Calculated properties

Q: What does r2SCAN give for Zr2Ta2C3N (R-3m)?
A: The bulk modulus B is 291 GPa.

Task: estimate the r²SCAN+rVV10 result for the (100) facet of Zr7As8 (Fm-3m).
Answer: surface energy γ 0.91 J/m^2

Task: estimate the r²SCAN+U+rVV10 result for NaBi2FeO6 (R3).
Answer: maximum local moment m_max 3.96 Bohr magnetons, magnetization 0.00 T and energy by which FM order is favored over the best competing order -3 meV per magnetic atom

Q: What does r²SCAN+rVV10 give for MgGa2SnAs4 (I-42m)?
A: The formation energy per atom is -0.40 eV atom⁻¹.

Q: What does r2SCAN give for Y3Sb5O12 (I-43m)?
A: The net magnetization is 0.00 μB/atom.

Q: What does r2SCAN give for RaBe2As2 (Pnma)?
A: The formation energy per atom is -0.61 eV atom⁻¹.

Task: estimate the r2SCAN result for ScWB3 (Cmcm).
Answer: cell volume per atom 9.9 A^3/atom

Task: estimate the RPBE result for the (01-12) facet of YScSeS (R3m).
Answer: RPBE molecular adsorption energy of N2 -1.37 eV

Q: What does r2SCAN give for RbThTi2O6 (Pm-3m) (remark: the magnetic order is undecided)?
A: The maximum local moment m_max is 0.34 Bohr magnetons, the magnetization is 0.10 T, the unsigned degree of spin polarisation at EF is 97 % and the energy by which FM order is favored over the best competing order is 2 meV per magnetic atom.

Q: What does r²SCAN+rVV10 give for KSr2ScCu2Zn2 (P-6m2)?
A: The formation energy per atom is -0.17 eV atom⁻¹.

Q: What does r2SCAN give for Lu6Hf3N10 (C2/m) (anion: N)?
A: The hydrolysis energy (forming NH3) is -1.66 eV per H₂O.

Task: estimate the r2SCAN result for Zr2Ni6Rh (C2/m) (remark: the magnetic order is undecided).
Answer: maximum local moment m_max 0.23 Bohr magnetons, magnetization 0.10 T, unsigned degree of spin polarisation at EF 23 % and energy by which FM order is favored over the best competing order 0.0 meV per magnetic atom